Simulation summary

We ran r²SCAN on a (101) slab of Cu2O [P43212] (3.5 Å film) (remark: doubtful: the cells may differ in a second way, such as a distortion that only some of them made, so their differences needn't come from the stated change) and found that its surface energy is 0.56 J/m².
We ran r²SCAN on a (100) slab of InZnNO [Pca21] (14.7 Å film) and found that its surface energy is 1.25 J/m².
We ran r²SCAN on a (010) slab of Mo3W2Ta3 [Immm] (4.5 Å film) and found that its surface energy is 3.09 J/m².
We ran HSE on a (110) slab of AlYSi [I41md] (4.3 Å film) (remark: doubtful: it includes the strain energy of another functional's geometry) and found that its surface energy is 1.21 J/m².
When the (100) surface of Be2SnSiP4 [I-4] (5.2 Å film) is calculated with r²SCAN, the surface energy is 1.04 J/m².
When a (001) slab of VZrGe [I4/mmm] (14.4 Å film) is calculated with mBEEF (remark: doubtful: it includes the strain energy of another functional's geometry), the surface energy is 1.61 J/m².
We ran r²SCAN on a (110) slab of Ni2PdFeMn2 [P4mm] (3.9 Å film) and found that its surface energy is 1.87 J/m².
When a (101) slab of Pb2AlTi5 [I4/mcm] (9.3 Å film) is calculated with r²SCAN, the surface energy is 1.61 J/m².
We ran r²SCAN on a (11-20) slab of SnTi4C2P [P-6m2] (4.7 Å film) and found that its surface energy is 2.28 J/m².
When the (11-20) surface of Ta2C [P-31m] (10.7 Å film) is calculated with HSE (remark: doubtful: it includes the strain energy of another functional's geometry), the surface energy is 3.98 J/m².
We ran r²SCAN on a (100) slab of OsCuSr2O6 [I4/m] (8.0 Å film) and found that its surface energy is 0.95 J/m².
When a (11-20) slab of Ti4C2AsP [P-6m2] (6.3 Å film) is calculated with GGA-PBEsol, the surface energy is 2.43 J/m².